wurtzite AlN, pair made of the Al vacancy and the H interstitial, charge -1, spin 1/2, about Cs symmetry, nucleus: N with 4 Al at 1.89 to 1.90 Å, 2.88 Å from the atom with the most spin | hybrid DFT (HSE06) (remark: the sign means little, as η is near 1) | quadrupolar coupling constant C<sub>Q</sub> for nitrogen-14: 0.11 MHz | nuclear quadrupole coupling asymmetry η: 0.98
β-Si3N4 (P63/m), C on Si's site next to C on Si's site, charge +1, spin 1/2, about Cs symmetry, nucleus: N with 1 C at 1.53 Å and 2 Si at 1.76 to 1.77 Å, 2.41 Å from the atom with the most spin, mean of 2 alike | DD-PBE0 on HSE06 geometries (remark: the sign means little, as η is near 1) | quadrupolar coupling constant C<sub>Q</sub> for nitrogen-14: -4.06 MHz
wurtzite GaN (P6<sub>3</sub>mc), pair made of the N self-interstitial and the N self-interstitial, charge +1, spin 1/2, about C1 symmetry, nucleus: N with 1 N at 1.40 Å and 3 Ga at 1.94 to 2.01 Å, 1.4 Å from the atom with the most spin | r²SCAN on HSE06 geometries | quadrupolar coupling constant C<sub>Q</sub> for nitrogen-14: 4.31 MHz | N↑ − N↓ in the atom's Voronoi cell: 0.041 electrons
sinoite (Si<sub>2</sub>N<sub>2</sub>O), B substituting for Si, charge +1, spin 1, about C1 symmetry, nucleus: N with 1 B at 1.63 Å and 2 Si at 1.82 Å, with the most spin | r²SCAN on HSE06 geometries | quadrupolar coupling constant C<sub>Q</sub> for nitrogen-14: 3.34 MHz | N↑ − N↓ in the atom's Voronoi cell: 0.741 electrons